Computed values

(0001)-oriented β-Si<sub>3</sub>N<sub>4</sub> with 6.0 NH<sub>2</sub> and 6.0 NH surface species per nm², band of the symmetric N-H stretch of NH2 bonded to Si (one mode per cell) at the reacting site after the step N-H* + HfI4 → N-HfI3* + HI, simulation cell of 1.5 nm² | DFT-PBEsol (remark: the product may have lower forms) | mean bond distance of the stretching bonds 1.022 Å
fluorinated monoclinic HfO<sub>2</sub>(001) surface with 7.6 bridging F atoms per nm², surface Hf atom (bonded to 4 O and 2 F, and to As of the adsorbate; 1.0 Å below the adsorbate-free surface's top heavy atom) beside intact adsorbed AsH3, surface coverage 0.95 nm⁻² | PBEsol ΔSCF on r2SCAN+rVV10 geometries (remark: its lab check passed, but had no case like this; one of several forms of this termination; the surface is metastable, as it has a lower form; less sure for a transition metal in a compound) | Hf 4f7/2 BE shift from the substrate signal 0.03 eV
hydroxylated Y<sub>2</sub>O<sub>3</sub> (bixbyite) (111), 3.1 bridging OH/nm^2, reaction O-Y(C5H5)2* + H2O → O-Y(C5H5)(OH)* + CpH (co-reactant's ligand exchange; following O-H* + YCp3 → O-Y(C5H5)2* + CpH; the grafted Y is bonded to one O and one OH of the surface), surface supercell of 1.94 nm² | RPBE//r2SCAN+rVV10 (remark: r2SCAN+rVV10 missed its lab check on barriers; the barrier may be largely the molecule's release from another site) | E<sub>a</sub> from the adsorbed state 0.87 eV | ΔE<sub>TS</sub> with reactants at infinite separation as reference 0.33 eV | ΔE‡_rev (adsorbed products) 0.48 eV | overall barrier height, largest energy difference between any state and a later, higher one, counting desorption 0.87 eV
diffusion of B in the plane of the coincidence interface of Ir(111) with Si-terminated 3C-SiC(111), lattices matched 4:3 by surface cells, in-plane rotation 30°, SiC lattice strained to fit by 1.9% and 1.9% | RPBE (remark: the same calculation in r2SCAN missed its lab check; an idealized interface) | ΔE<sub>sub</sub> of B relative to the most stable B state there 1.12 eV | energy of interstitial B above the most favourable B configuration there 0.00 eV